DFT results

At the r2SCAN+D3(BJ) level, triclinic C<sub>4</sub>H<sub>16</sub>B<sub>5</sub>NO<sub>11</sub> in P1 (+1.5% biaxial strain in (001), no Poisson relaxation) (remark: doubtful: the cell isn't fully relaxed) shows a calculated smallest direct gap of 6.138 eV.
At the DFT-LDA level, monoclinic S5 Se5 Sn3 Ti2 in Cm ((001)-plane biaxial strain: +3%) (remark: doubtful: the gap is so narrow that the bands may be crossed or inverted) shows a calculated smallest direct gap of 0.287 eV.
According to HSE06 hybrid DFT, monoclinic Be1 P2 in P2<sub>1</sub>/c ((010)-plane biaxial strain: +0.5%) has a calculated smallest direct gap of 1.849 eV, an energy relative to the unstrained cell of 0.490 meV/atom and a mean in-plane stress, positive in tension of 1.050 GPa.
At the HSE06 hybrid DFT level, orthorhombic Bi2Se3 in Pnma shows a calculated smallest direct gap of 1.516 eV. As measured, Bi2Se3 (tetradymite, R-3m) has a band gap of 0.27 eV (298 K).